DFT results

Compound, Space group, System, Theory, Remark, CQ(⁹¹Zr) [MHz], net unpaired spin inside the atomic Voronoi polyhedron [electrons]
monoclinic ZrO2, No. 14, "substitutional Cl on the O site adjacent to substitutional Ca on the Zr site, charge 0, spin 1/2, on the O site with 3 Zr at a mean 2.09 Å, about C1 symmetry, nucleus: Zr with 7 O at 2.07 to 2.29 Å and 1 Cl at 2.87 Å, 2.13 Å from the atom with the most spin", r²SCAN on HSE06 geometries, this charge is never the stable one, -24.9, -0.011